Computed values

crystal  case  functional  remark  axial ZFS D_SS from the spin-spin interaction alone [MHz]  absolute value of the rhombic ZFS parameter E (spin-spin part) [MHz]
4H-SiC  point defect Zn_Si, 4H polytype, charge state 0, S = 1, hexagonal Si site, approximately Cs symmetry  r2SCAN on HSE06 geometries  such values missed their lab check; not corrected for spin contamination; values under 150 MHz may be the supercell's  1824  14